DFT results

## Ni5Cu4Sn2Sb in P3m1
MACE-MPA-0 (machine-learned potential) results
cell volume per atom: 13.6 Å^3/atom

## Ni3PtAg5 in Imm2, ferromagnetically ordered
r²SCAN results
magnetic moment per atom: 0.22 μ_B/atom

## HfVSb in I4/mmm, +1% biaxial strain in the (110) plane
BEEF-vdW results
electronic DOS in a window of about ±0.2 eV centered on the Fermi energy: 0.591 states/eV per atom
strain energy per atom: 3.752 meV atom⁻¹
direction-averaged in-plane stress σip (positive for tension): 3.081 GPa

## SnGeSi4 in P3m1
GGA-PBEsol results
formation energy from the elements: 0.09 eV per atom

## YTaBi2O8 in Immm
SevenNet-0 (machine-learned potential) results
bulk modulus: 130 GPa

## MgZr3Ir2NiZn2 in Amm2
SOGGA results
formation energy from the elements: -0.54 eV per atom

## MgAg2SiTe4 in I-42m, -0.5% uniaxial strain along [110]
HSE results
theoretical Eg (direct): 1.417 eV
directionally averaged hole effective mass (harmonic mean): 0.323 m_e
strain energy per atom: 0.116 meV atom⁻¹
tension-positive uniaxial stress: -0.218 GPa

## NiAgPd2In2 in P3m1
HSE results
bulk modulus: 129 GPa